Simulation summary

With r²SCAN+rVV10 with independent particles and G0W0's gap, at long wavelengths, we obtain for MgTeCl6 in R3 (gap: G0W0, wavelength: 226, thickness: 500) a long-wavelength refractive index (IPA) of 1.99 and an IPA birefringence Δn(0) in the static limit of 0.044.